Simulation summary

DFT (PBE) gives a neutral vacant Bi site (VBi) in Na$_6$TlBi [R$\bar{3}$m] (32 atoms per supercell) a D(E) averaged from about 0.4 eV below to about 0.4 eV above E$_F$ of 0.400 states/eV per atom.
r2SCAN meta-GGA predicts that a neutral vacant Mo site (VMo) in WMoGe$_2$Si$_2$ [P4mm] (24 atoms per supercell) has a D(E) averaged from about 0.4 eV below to about 0.4 eV above E$_F$ of 0.194 states/eV per atom.
DFT (PBE) predicts that a Hf dopant on a Ta site (HfTa) in TaNi$_3$ [Pmmn] (site fraction 1/8) has a D(E) averaged from about 0.4 eV below to about 0.4 eV above E$_F$ of 0.635 states/eV per atom.
WC gives Hf$_2$InC MAX phase a D(E) averaged from about 0.4 eV below to about 0.4 eV above E$_F$ of 0.268 states/eV per atom.
SCAN predicts that an O dopant on a N site (ON) (next to 3 Hf and 3 Zr) in HfZrTiN$_3$ [P3m1] (site fraction 1/12) has a D(E) averaged from about 0.4 eV below to about 0.4 eV above E$_F$ of 0.352 states/eV per atom.
r2SCAN meta-GGA predicts that CdMg4SeTe4 [R-3m] has a D(E) averaged from about 0.4 eV below to about 0.4 eV above E$_F$ of 0.044 states/eV per atom.
r2SCAN meta-GGA predicts that Pt$_4$AlTlP$_3$I$_3$ [P3m1] has a D(E) averaged from about 0.4 eV below to about 0.4 eV above E$_F$ of 0.415 states/eV per atom.
DFT-LDA gives a Sb dopant on a W site (SbW) in δ-WN [P$\bar{6}$m2] (25% Sb doping) a D(E) averaged from about 0.4 eV below to about 0.4 eV above E$_F$ of 0.357 states/eV per atom.
r2SCAN meta-GGA predicts that TaWO$_4$ [P$\bar{4}$2$_1$m] has a D(E) averaged from about 0.4 eV below to about 0.4 eV above E$_F$ of 0.338 states/eV per atom.
BLYP predicts that a neutral H interstitial in NbTi3O8 [Cmmm] (24-atom cell) has a D(E) averaged from about 0.4 eV below to about 0.4 eV above E$_F$ of 0.411 states/eV per atom.
r2SCAN meta-GGA gives WVSe4 [P-6m2] a D(E) averaged from about 0.4 eV below to about 0.4 eV above E$_F$ of 0.166 states/eV per atom, a spin polarization ratio near the Fermi energy of -24.78 % and a maximum atom-resolved spin moment of 1.090 Bohr magnetons.
r2SCAN meta-GGA gives Mg3Sn [P63/mmc] a D(E) averaged from about 0.4 eV below to about 0.4 eV above E$_F$ of 0.392 states/eV per atom.